Relaxed structures from a DFT study of B on Mg's site in MgO (Fm-3m)

They can include metastable forms, forms that only their symmetry keeps from distorting, and reference structures, such as a clean host or a free molecule. Many lattices were held, and may come from another functional. Learned potentials proposed many of the starting structures, and made any amorphous part.

A supercell with the defect (1 B, 38 Mg and 39 O atoms, net moment 1 μB), relaxed in r2SCAN:
78
Lattice="-6.3057 4.2038 -6.3057 4.2038 6.3057 -6.3057 6.3057 -4.2038 -6.3057" pbc="T T T"
Mg 2.127 4.231 -14.74
O 4.204 4.195 -14.691
Mg 6.287 4.209 -14.716
O 2.082 6.314 -14.69
Mg 4.196 6.304 -14.666
O 0.104 1.889 -12.716
O 4.192 2.095 -12.605
Mg 6.261 2.102 -12.605
O 8.219 2.11 -12.614
Mg 2.167 2.172 -12.624
Mg 0.021 4.243 -12.619
O 2.1 4.207 -12.604
Mg 4.206 4.217 -12.607
O 6.274 4.219 -12.604
O 0.02 6.285 -12.604
Mg 2.088 6.323 -12.607
O 4.185 6.315 -12.6
Mg -0.082 8.397 -12.619
Mg 8.474 2.105 -10.575
Mg -2.102 8.479 -10.579
Mg 2.023 0.01 -10.489
O 4.164 -0.002 -10.541
Mg 6.317 0.028 -10.533
O 8.411 0.011 -10.519
Mg 0.013 2.025 -10.486
O -2.082 2.098 -10.524
O 2.102 2.105 -10.516
Mg 4.194 2.099 -10.483
O 6.275 2.106 -10.49
Mg -2.072 4.179 -10.523
O 0.018 4.162 -10.535
Mg 2.107 4.213 -10.483
O 4.199 4.239 -10.47
Mg 6.303 4.187 -10.508
O -2.092 6.267 -10.508
Mg -0.008 6.312 -10.508
O 2.126 6.317 -10.474
O -0.008 8.429 -10.529
O 0.003 0.007 -10.321
Mg 6.321 -2.032 -8.483
Mg -4.134 4.219 -8.481
O 4.215 -2.103 -8.413
O 2.12 -0.004 -8.38
Mg 4.193 -0.01 -8.414
O 6.31 -0.004 -8.409
Mg -2.098 2.087 -8.405
O 0.004 2.124 -8.379
Mg 2.107 2.101 -8.382
O 4.205 2.07 -8.414
Mg 6.311 2.104 -8.416
O -2.1 4.2 -8.401
Mg 0.013 4.203 -8.402
O 2.124 4.226 -8.4
O 6.303 4.225 -8.407
O -4.182 6.332 -8.437
Mg -2.094 6.326 -8.44
O -0.022 6.306 -8.433
Mg 4.211 4.19 -8.327
Mg 2.084 6.319 -8.33
B -5.908 4.602 -6.705
O -4.418 4.309 -6.41
Mg 4.19 -2.182 -6.314
O 4.249 -0.057 -6.307
Mg 2.111 -0.013 -6.306
O -2.147 2.132 -6.303
Mg 0.013 2.122 -6.306
O 2.094 2.071 -6.301
Mg 4.202 2.05 -6.299
O 4.207 4.015 -6.309
Mg -2.061 4.204 -6.312
O -0.015 4.194 -6.304
Mg 2.171 4.275 -6.304
Mg 0.004 0.013 -4.248
O 2.098 -0.004 -4.208
Mg -2.127 2.112 -4.211
O -0.002 2.101 -4.209
Mg 2.132 2.124 -4.231
O 0.102 0.105 -1.892

A supercell with the defect (1 B, 38 Mg and 39 O atoms, net moment 1 μB), relaxed in HSE06:
78
Lattice="-6.3057 4.2038 -6.3057 4.2038 6.3057 -6.3057 6.3057 -4.2038 -6.3057" pbc="T T T"
Mg 2.128 4.232 -14.741
O 4.204 4.194 -14.69
Mg 6.286 4.209 -14.716
O 2.081 6.314 -14.689
Mg 4.196 6.304 -14.664
O 0.107 1.88 -12.719
O 4.192 2.094 -12.604
Mg 6.259 2.102 -12.604
O 8.215 2.11 -12.614
Mg 2.169 2.173 -12.625
Mg 0.022 4.244 -12.62
O 2.1 4.207 -12.603
Mg 4.206 4.218 -12.606
O 6.273 4.22 -12.604
O 0.021 6.284 -12.603
Mg 2.087 6.324 -12.607
O 4.183 6.316 -12.6
Mg -0.084 8.397 -12.62
Mg 8.475 2.106 -10.576
Mg -2.102 8.481 -10.581
Mg 2.021 0.011 -10.489
O 4.162 -0.002 -10.543
Mg 6.317 0.029 -10.534
O 8.411 0.011 -10.52
Mg 0.014 2.023 -10.486
O -2.081 2.098 -10.525
O 2.103 2.105 -10.516
Mg 4.193 2.099 -10.482
O 6.274 2.106 -10.489
Mg -2.07 4.178 -10.523
O 0.019 4.16 -10.536
Mg 2.107 4.213 -10.482
O 4.199 4.24 -10.469
Mg 6.303 4.186 -10.508
O -2.091 6.265 -10.508
Mg -0.008 6.312 -10.508
O 2.126 6.317 -10.473
O -0.009 8.43 -10.53
O 0.003 0.007 -10.317
Mg 6.322 -2.031 -8.484
Mg -4.133 4.22 -8.482
O 4.215 -2.103 -8.413
O 2.12 -0.004 -8.379
Mg 4.193 -0.011 -8.414
O 6.31 -0.004 -8.409
Mg -2.098 2.086 -8.404
O 0.004 2.125 -8.378
Mg 2.107 2.1 -8.381
O 4.205 2.069 -8.414
Mg 6.311 2.104 -8.416
O -2.1 4.2 -8.401
Mg 0.013 4.203 -8.401
O 2.125 4.227 -8.399
O 6.303 4.225 -8.408
O -4.181 6.334 -8.439
Mg -2.094 6.326 -8.442
O -0.022 6.305 -8.434
Mg 4.212 4.189 -8.325
Mg 2.084 6.32 -8.329
B -5.902 4.609 -6.712
O -4.427 4.312 -6.414
Mg 4.19 -2.183 -6.315
O 4.251 -0.059 -6.307
Mg 2.111 -0.013 -6.305
Mg 4.202 2.048 -6.298
O -2.149 2.133 -6.303
Mg 0.013 2.122 -6.306
O 2.093 2.069 -6.3
O 4.207 4.011 -6.308
Mg -2.06 4.203 -6.313
O -0.016 4.193 -6.304
Mg 2.173 4.277 -6.304
Mg 0.004 0.014 -4.249
O 2.097 -0.005 -4.208
Mg -2.127 2.112 -4.211
O -0.003 2.101 -4.209
Mg 2.133 2.124 -4.232
O 0.105 0.109 -1.883

A supercell with the defect (1 B, 38 Mg and 39 O atoms, net moment 1 μB), relaxed in PBEsol:
78
Lattice="-6.3057 4.2038 -6.3057 4.2038 6.3057 -6.3057 6.3057 -4.2038 -6.3057" pbc="T T T"
Mg 2.126 4.231 -14.739
O 4.204 4.194 -14.693
Mg 6.288 4.209 -14.717
O 2.082 6.314 -14.692
Mg 4.197 6.304 -14.667
O 0.094 1.867 -12.706
O 4.193 2.095 -12.605
Mg 6.263 2.103 -12.606
O 8.227 2.109 -12.614
Mg 2.167 2.172 -12.622
Mg 0.02 4.246 -12.62
O 2.101 4.209 -12.604
Mg 4.207 4.218 -12.607
O 6.276 4.219 -12.606
O 0.02 6.288 -12.604
Mg 2.089 6.325 -12.608
O 4.185 6.316 -12.602
Mg -0.08 8.398 -12.619
Mg 8.473 2.104 -10.574
Mg -2.102 8.477 -10.578
Mg 2.024 0.01 -10.491
O 4.163 -0.001 -10.543
Mg 6.317 0.028 -10.533
O 8.409 0.009 -10.517
Mg 0.013 2.026 -10.489
O -2.082 2.1 -10.524
O 2.103 2.106 -10.518
Mg 4.195 2.101 -10.484
O 6.278 2.107 -10.491
Mg -2.072 4.181 -10.523
O 0.018 4.162 -10.537
Mg 2.108 4.213 -10.484
O 4.2 4.24 -10.469
Mg 6.306 4.188 -10.51
O -2.093 6.269 -10.507
Mg -0.007 6.313 -10.508
O 2.127 6.317 -10.473
O -0.006 8.429 -10.529
O 0.003 0.006 -10.33
Mg 6.318 -2.033 -8.482
Mg -4.134 4.217 -8.481
O 4.217 -2.103 -8.413
O 2.12 -0.003 -8.381
Mg 4.194 -0.009 -8.416
O 6.309 -0.002 -8.408
Mg -2.097 2.088 -8.407
O 0.004 2.125 -8.381
Mg 2.107 2.102 -8.385
O 4.205 2.072 -8.414
Mg 6.311 2.106 -8.416
O -2.098 4.201 -8.401
Mg 0.015 4.204 -8.403
O 2.124 4.226 -8.402
O 6.305 4.226 -8.408
O -4.187 6.327 -8.432
Mg -2.095 6.325 -8.439
O -0.02 6.306 -8.433
Mg 4.212 4.191 -8.328
Mg 2.086 6.318 -8.331
B -5.91 4.598 -6.701
O -4.438 4.301 -6.402
Mg 4.191 -2.18 -6.314
O 4.25 -0.058 -6.308
Mg 2.112 -0.011 -6.307
O -2.148 2.133 -6.304
Mg 0.013 2.122 -6.307
O 2.094 2.073 -6.302
Mg 4.201 2.051 -6.299
O 4.207 4.023 -6.308
Mg -2.058 4.204 -6.313
O -0.011 4.195 -6.305
Mg 2.171 4.274 -6.304
Mg 0.005 0.013 -4.25
O 2.098 -0.003 -4.209
Mg -2.125 2.112 -4.211
O -0.003 2.101 -4.21
Mg 2.13 2.124 -4.231
O 0.094 0.096 -1.869

A supercell with the defect (1 B, 38 Mg and 39 O atoms, net moment 1 μB), relaxed in RPBE:
78
Lattice="-6.3057 4.2038 -6.3057 4.2038 6.3057 -6.3057 6.3057 -4.2038 -6.3057" pbc="T T T"
Mg 2.125 4.231 -14.739
O 4.204 4.194 -14.694
Mg 6.29 4.208 -14.718
O 2.083 6.314 -14.693
Mg 4.198 6.305 -14.669
O 0.092 1.879 -12.704
O 4.193 2.095 -12.605
Mg 6.265 2.102 -12.606
O 8.234 2.108 -12.613
Mg 2.166 2.171 -12.622
Mg 0.019 4.239 -12.62
O 2.1 4.208 -12.604
Mg 4.207 4.218 -12.606
O 6.277 4.219 -12.606
O 0.019 6.287 -12.604
Mg 2.089 6.324 -12.607
O 4.185 6.316 -12.601
Mg -0.08 8.402 -12.618
Mg 8.472 2.103 -10.574
Mg -2.103 8.476 -10.577
Mg 2.025 0.01 -10.495
O 4.163 -0.001 -10.543
Mg 6.316 0.027 -10.532
O 8.408 0.007 -10.516
Mg 0.011 2.027 -10.492
O -2.083 2.101 -10.524
O 2.103 2.106 -10.519
Mg 4.196 2.102 -10.485
O 6.28 2.106 -10.491
Mg -2.074 4.182 -10.522
O 0.018 4.161 -10.536
Mg 2.107 4.213 -10.485
O 4.201 4.239 -10.469
Mg 6.307 4.188 -10.51
O -2.093 6.271 -10.507
Mg -0.006 6.312 -10.509
O 2.127 6.316 -10.472
O -0.005 8.428 -10.528
O 0.002 0.005 -10.336
Mg 6.318 -2.034 -8.48
Mg -4.135 4.218 -8.479
O 4.217 -2.103 -8.413
O 2.119 -0.002 -8.383
Mg 4.193 -0.009 -8.416
O 6.308 -0.003 -8.408
Mg -2.096 2.088 -8.407
O 0.004 2.124 -8.382
Mg 2.106 2.103 -8.386
O 4.206 2.073 -8.414
Mg 6.31 2.107 -8.414
O -2.099 4.202 -8.4
Mg 0.015 4.204 -8.403
O 2.124 4.225 -8.403
O 6.305 4.227 -8.408
O -4.187 6.328 -8.432
Mg -2.094 6.325 -8.438
O -0.018 6.305 -8.432
Mg 4.212 4.194 -8.328
Mg 2.09 6.317 -8.332
B -5.917 4.592 -6.695
O -4.426 4.298 -6.399
Mg 4.194 -2.18 -6.314
O 4.248 -0.058 -6.308
Mg 2.111 -0.011 -6.307
O -2.148 2.133 -6.304
Mg 0.011 2.121 -6.307
O 2.094 2.075 -6.302
Mg 4.202 2.052 -6.3
O 4.206 4.029 -6.307
Mg -2.064 4.204 -6.313
O -0.011 4.194 -6.305
Mg 2.17 4.272 -6.303
Mg 0.005 0.013 -4.243
O 2.097 -0.002 -4.208
Mg -2.125 2.111 -4.21
O -0.003 2.101 -4.209
Mg 2.129 2.124 -4.23
O 0.091 0.093 -1.882
